Computed values

Q: What does LDA (VWN) give for Bi2O2Te (space group I4/mmm)?
A: The density of states within about 0.2 eV of the Fermi energy is 0.068 states/eV per atom.

Q: What does PET-OMAD-S (machine-learned potential) give for Nb3MoAl2C2 (space group P3m1)?
A: The average volume per atom is 14.0 A^3/atom.

Task: estimate the HSE12s result for Au2BaCaMg (space group I-4m2).
Answer: calculated band-gap energy 0.00 eV

Q: What does PET-OMat-S (machine-learned potential) give for CdMgPSb3Si2 (space group P1)?
A: The average volume per atom is 28.3 A^3/atom.

Task: estimate the r²SCAN result for O7Sc2Sn2 (space group C2/m).
Answer: electron band mass 0.49 m₀

Task: estimate the TM result for ZrTiPd (space group Cmcm).
Answer: average volume per atom 17.9 A^3/atom

Q: What does HSE06 give for Mo3Se3S2Te (space group P1)?
A: The calculated band-gap energy is 0.80 eV.

Q: What does r²SCAN give for α-V2O5 (space group Pmmn)?
A: The lowest zone-center optical phonon frequency (negative if imaginary) is 66.02 cm-1, the mean high-frequency relative permittivity is 5.007 and the zero-frequency electronic refractive index (directional average) is 2.238.
When it is measured, the electronic permittivity is 4 and the refractive index is 2.42.

Task: estimate the PET-OMat-S+D3(BJ) (machine-learned potential) result for Sn7GeAs8Se8 (space group P2).
Answer: average volume per atom 27.9 A^3/atom

Task: estimate the PET-OMat-S (machine-learned potential) result for GeINaO6 (space group P312).
Answer: average volume per atom 13.2 A^3/atom

Task: estimate the LDA result for As2Ga4InN3 (space group R3m).
Answer: calculated band-gap energy 0.00 eV

Task: estimate the PBEsol result for K2NiF4-type F4Rb2Zn (space group I4/mmm).
Answer: formation energy from the elements -2.61 eV/atom

Task: estimate the MACE-MPA-0 (machine-learned potential) result for CsLuO2 (space group P63/mmc).
Answer: G_H 49.75 GPa, Hill-averaged Young's modulus 125.9 GPa, single-crystal elastic constant C11 188.9 GPa, single-crystal elastic constant C12 56.12 GPa, single-crystal elastic constant C13 37.86 GPa and single-crystal elastic constant C33 166.5 GPa

Q: What does PBEsol give for AtH4N (space group Imm2) (+1% biaxial strain in the (001) plane) (remark: doubtful: two programs disagree under PBEsol)?
A: The lowest zone-center optical phonon frequency (negative if imaginary) is -78.76 cm-1.

Task: estimate the PBEsol+D3 result for CdMg3S2Te3Zn (space group Cm).
Answer: average volume per atom 27.6 A^3/atom

Q: What does r²SCAN give for Heusler Fe2MnSi (+1.6% biaxial strain in the (110) plane)?
A: The density of states within about 0.2 eV of the Fermi energy is 0.937 states/eV per atom, the Fermi velocity averaged over the Fermi surface is 2.548 10⁵ m/s, the electron spin polarization in an energy window around E_F is -24.12 % and the highest spin moment of any atom is 2.234 μ_B.

Q: What does HSE06 give for Pb3SSnTe3 (space group R3m) (-1% uniaxial strain along [0001]) (remark: without LO-TO splitting)?
A: The top zone-centre optical mode is 184 cm-1.

Task: estimate the mTASK result for CdMg2Te4Zn (space group I-4).
Answer: directional harmonic mean hole mass ⟨1/m_h*⟩⁻¹ 0.420 m₀

Task: estimate the HISS+SOC result for PdSe3Te2 (space group Pm).
Answer: density of states within about 0.4 eV of the Fermi energy 0.182 states/eV per atom

Q: What does r²SCAN give for Mg2As2S4BrCl (space group Cm)?
A: The calculated band-gap energy is 1.61 eV.

Q: What does RPA@r2SCAN give for LiNO3 (space group R32) (remark: doubtful: it includes the strain energy of another functional's geometry)?
A: The formation energy from the elements is -0.92 eV/atom.
In experiments on LiNO3 (R-3c), the formation enthalpy is -115.47 kcal/mol (298 K).

Q: What does LDA give for Au2In (space group Cmcm)?
A: The lowest zone-center optical phonon frequency (negative if imaginary) is -34.03 cm-1.

Q: What does HSE06 give for Ag3La4Zn (space group P4/mmm) (at 2 GPa)?
A: The density of states within about 0.2 eV of the Fermi energy is 0.833 states/eV per atom.

Q: What does LDA give for Y2B (space group R-3m)?
A: The average volume per atom is 23.2 A^3/atom.

Q: What does PBEsol+D3(BJ) give for ordered Ba0.5Ca0.5I2 (space group Cmmm)?
A: The average volume per atom is 45.7 A^3/atom.

Task: estimate the PBEsol result for phi-AgIn2 (-3% biaxial strain in the (110) plane) (remark: doubtful).
Answer: strain energy 6.516 meV/atom

Q: What does RPA@r2SCAN give for Ga2NbRh3 (space group P4/mmm)?
A: The formation energy from the elements is -0.69 eV/atom.

Q: What does PET-OMat-S (machine-learned potential) give for BiCdIS2 (space group C2/m) (remark: without LO-TO splitting)?
A: The top zone-centre optical mode is 290 cm-1.

Task: estimate the r2SCAN+D3(BJ)-ATM result for AsMgNaO4 (space group I-4).
Answer: formation energy from the elements -2.10 eV/atom

Q: What does rVV10 give for BiSSb3Te5 (space group Pm) (-1.2% uniaxial strain along [001]) (remark: doubtful: differences from other cells or methods may come from unequal k-meshes, smearings or other settings; without LO-TO splitting)?
A: The top zone-centre optical mode is 165 cm-1.

Q: What does r²SCAN give for Lu2TeS (space group R-3m)?
A: The formation energy from the elements is -1.71 eV/atom.

Task: estimate the rVV10 result for Mo2S5SeV (space group P3m1).
Answer: magnetic moment per atom 0.09 Bohr magnetons per atom